Within MACE-MPA-0 (machine-learned potential), the point defect Cu_Al (site 2 of 2) in D022 niobium trialuminide in I4/mmm, No. 139 (1 in 27) is found to have a substitutional energy of 0.5 eV.
The (11-20) face of MgRh4Zn3 in R-3m, No. 166 (6.4 Å film) was studied in HSE06, where its near-Fermi-level density of states (DOS, window half-width ≈ 0.2 eV) equals 0.470 states/eV per atom.
The (100) surface of SrHF in P4/nmm (14.3 Å film) was studied in PBEsol, where its surface energy σ equals 0.5 J m-2.
BaZn2Al4Ga in Immm was studied in r²SCAN, where its atomic volume equals 20 Å³ per atom.